Computed values

tetragonal titanium oxysulfate (TiO(SO4)) [P4/n, no. 85], (001) facet; r2SCAN+U; ionization energy: 9.33 eV
tetragonal mercury indium selenide (HgIn2Se4) [I-42m, no. 121]; r2SCAN+rVV10; bulk modulus: 36 GPa
monoclinic dimolybdenum phosphide (Mo2P) [P21/m, no. 11]; r2SCAN; volume: 14.8 Å³ per atom
monoclinic RbSi2P3 [C2/c, no. 15]; r2SCAN; theoretical band gap: 1.21 eV
(10-1) monoclinic In3Li3SiTe4Se4 surface [P2, no. 3]; r2SCAN+rVV10; surface energy: 0.49 J/m²
(031) orthorhombic In2BiO2F5 surface [Pnma, no. 62]; r2SCAN+rVV10; surface energy: 0.84 J/m²
Pt3PbSn5 [C2/c]; r2SCAN; bulk modulus: 100 GPa
(130) tetragonal La4LiTe5 surface [I4, no. 79]; r2SCAN+rVV10; work function: 2.98 eV